{"compound": "La2NbO5", "space_group": "I4/m, no. 87", "system": "F_{i}^{×} defect, 32 atoms per supercell, pure elements as reference", "method": "DFT-PBEsol", "formation energy [eV]": -1.6}
{"compound": "FeNi2GeO6", "space_group": "R3, no. 146", "system": "Ge_{i}^{×} defect, 40 atoms per supercell, pure elements as reference", "method": "DFT-PBEsol", "remark": "doubtful", "formation energy [eV]": 0.7}
{"compound": "V4Au2CN", "space_group": "P-3m1", "system": "(10-10) surface, 10.1 Å film", "method": "DFT-r2SCAN", "density of states within about 0.2 eV of the Fermi level [states/eV per atom]": 0.768}
{"compound": "MgTe2 (magnesium ditelluride)", "space_group": "Pnnm, no. 58", "system": "(010) face, 17.6-Å-thick slab", "method": "DFT-PBEsol", "electron affinity [eV]": 4.1}